## CoNi₅ (P4/mmm, no. 123), (001) surface plane, outermost layer Ni, subsurface Co
r2SCAN meta-GGA results
work function φ: 4.58 eV

## AgScS₂ (P3̄m1, no. 164), Zr_Sc defect, in the growth that favours it most
r2SCAN with HSE06 band edges results
remark: further charges may be stable
formation energy with the Fermi level at midgap: 0.41 eV

## Ru₂CrGe (Fm3̄m, no. 225), (111) surface plane, outermost layer Ge, subsurface Ru and, on the other side, outermost layer Ru, subsurface Cr
r2SCAN meta-GGA results
average surface energy: 2.93 J m-2
mean surface stress (fxx + fyy)/2 (tension positive): 1.8 N/m

## orthorhombic inverse perovskite Ca₃SiO (Pnma, no. 62), (010) surface plane, outermost layer a half layer of Ca, subsurface O, from the bulk band edges
r2SCAN meta-GGA results
remark: The ionisation energy lies outside the usual range, so it may be wrong
conduction band minimum below the vacuum level: 1.22 eV